HSE06+rVV10 on r2SCAN+rVV10 geometries gives single Bi atom on freestanding pristine monolayer 1T-TiS2 (remark: the same calculation in r2SCAN+rVV10 missed its lab check) a binding energy (at its deepest site, against the free atom, positive if bound) of 1.05 eV and an energy relative to the free atom (at the transition state for passing through) of 2.48 eV.
r2SCAN+rVV10 predicts that isolated Ta atom on a suspended pristine 1H-WSe2 monolayer (remark: this method missed its lab check; a lower state that displaces an atom of the sheet isn't counted) has a binding energy (at its deepest site, against the free atom, positive if bound) of 2.63 eV and an energy relative to bulk Ta (at its deepest site) of 5.67 eV.
HSE06+rVV10 on r2SCAN+rVV10 geometries gives one Cs adatom on free-standing monolayer 1H-MoS2 with a 21.8° pentagon-heptagon tilt boundary containing Mo-Mo bonds (remark: the same calculation in r2SCAN+rVV10 missed its lab check) a binding energy (at its deepest site, against the free atom, positive if bound) of 3.78 eV, an energy relative to the free atom (at the transition state for passing through) of 3.22 eV, an energy relative to an adatom on the pristine sheet (at its deepest site) of -1.60 eV and an energy relative to an adatom on the pristine sheet (at the transition state for passing through) of 5.40 eV.
rev-vdW-DF2 on r2SCAN+rVV10 geometries predicts that single Ir atom on S-deficient freestanding monolayer 1T-PtS2, with a closest pair of S atoms removed from the top and bottom surfaces (remark: the same calculation in r2SCAN+rVV10 missed its lab check; the empty opening is metastable; a lower state that displaces an atom of the sheet isn't counted) has a binding energy (at its deepest site, against the free atom, positive if bound) of 5.48 eV and an energy relative to an adatom on the pristine sheet (at its deepest site) of -1.57 eV.